Simulation summary

rev-vdW-DF2//r²SCAN+rVV10 predicts that the reaction NH2* + aniline → NHPh* + NH3 (surface group's replacement) on NH2- and H-covered GaN(10-10), each outermost Ga bearing one NH2 and each outermost N one H (0.99 nm² surface cell) (remark: not checked against measurements) has an E_a (relative to the adsorbed state) of 1.51 eV, a relative energy of the transition state (zero = separated reactants) of 0.88 eV, a reverse reaction barrier relative to the adsorbed product state of 1.45 eV and an overall barrier height, largest energy difference between any state and a later, higher one, counting desorption of 1.51 eV.
RPBE//r²SCAN+rVV10 predicts that the reaction SiH2* → SiH* + H* (decomposition of an adsorbed fragment; the group's H moves to a surface Si atom that is two bonds from its site) bridging the two atoms of one dimer (Si and Si) on otherwise bare Si(001)-(2×1) strained +1.5% in plane (2.44 nm² surface cell) (remark: r2SCAN+rVV10 missed its lab check on barriers; the path was followed in a higher electronic state) has an activation energy of 1.19 eV and a backward reaction barrier of 1.02 eV.
rev-vdW-DF2//r²SCAN+rVV10 predicts that the reaction SnH3* + H* → SnH2* + H2(g) (elimination from an adsorbed fragment; the group's H leaves with the other site's H) at the two atoms of one dimer (Ge-SnH3 and Ge-H) on otherwise H-covered Si(001)-2×1 (2.36 nm² cell) (remark: not checked against measurements) has an activation energy of 1.41 eV.
r²SCAN+rVV10 gives the reaction O-H* + SiH(NMe2)3 → O-SiH(NMe2)2* + HNMe2 (first ligand exchange) on amorphous SiO2 with a surface OH concentration of 4.1 per nm² (1.45 nm² surface cell) (remark: this method missed its lab check on barriers; a higher saddle may lie on the way; a lower path may exist; one patch of a glass that a learned potential made; the saddle covers only a later part of the step) an E_a (relative to the adsorbed state) of 0.61 eV, a relative energy of the transition state (zero = separated reactants) of -0.66 eV, a reverse reaction barrier relative to the adsorbed product state of 0.58 eV and an overall barrier height, largest energy difference between any state and a later, higher one, counting desorption of 0.61 eV.
HSE06-D3(BJ)//r²SCAN+rVV10 gives the reaction Ru(C6H6)(chd·H)* + H2 → Ru(chd·H)(H2)* + C6H6 (with the co-reactant's H-H bond parted) on amorphous Si3N4 with 4.3 NH2 and 4.3 NH per nm², carrying the product of N-H* + Ru(C6H6)(chd) → N-Ru(C6H6)(chd·H)* (1.16 nm² supercell) (remark: not checked against measurements; a lower path may exist; its edge-sharing tetrahedra may be unusually reactive; one patch of a glass that a learned potential made; the precursor's own reaction is doubtful; the slab has a lower form) an activation energy E_a referenced to the adsorbed state of 0.49 eV and a ΔE_TS (vs. separated reactants) of 0.34 eV.
rev-vdW-DF2//r²SCAN+rVV10 predicts that the etch step (*Ge)2GeCl2 + HCl(g) → (*Ge)GeCl3 + *GeH (HCl breaking the Ge-Ge back bond; once the site has reacted with 1 HCl) on Ge(100)-(2×1), with one Cl on each dimer atom (1.28 nm² cell) (remark: r2SCAN+rVV10 missed its lab check on barriers; includes the strain of a crowded layer) has an activation energy E_a, referenced to the adsorbed state of 1.28 eV, an apparent activation barrier relative to the separated reactants of 1.11 eV, a backward reaction barrier of 1.19 eV and an effective barrier, defined as the largest rise from any state to a later state of 1.28 eV.
RPBE//r²SCAN+rVV10 gives the reaction AlMe2(OiPr) → C5H12AlO* + H* (by C-H scission; AlMe2(OiPr) = isopropoxodimethylaluminium) on bare copper(111) (0.88 nm² supercell) (remark: r2SCAN+rVV10 missed its lab check on barriers) an activation energy E_a referenced to the adsorbed state of 0.79 eV and a ΔE_TS (vs. separated reactants) of 1.16 eV.
rev-vdW-DF2//r²SCAN+rVV10 gives the reaction OH* + BuNH2 → C4H10N* + H2O (BuNH2 = butylamine) on OH-terminated amorphous HfO2 (6.7 OH nm⁻²) (1.19 nm² supercell) (remark: r2SCAN+rVV10 missed its lab check on barriers; one patch of a glass that a learned potential made) an activation energy E_a referenced to the adsorbed state of 1.19 eV and a ΔE_TS (vs. separated reactants) of -0.12 eV.
optB88-vdW//r²SCAN+rVV10 predicts that the reaction N-H* + SiMe3(NMe2) → N-SiMe3* + HNMe2 (SiMe3(NMe2) = (dimethylamino)trimethylsilane) on TiN(111) capped with a complete NH layer in place of the next N layer (0.93 nm² supercell) (remark: r2SCAN+rVV10 missed its lab check on barriers) has an activation energy E_a referenced to the adsorbed state of 2.52 eV and a ΔE_TS (vs. separated reactants) of 1.74 eV.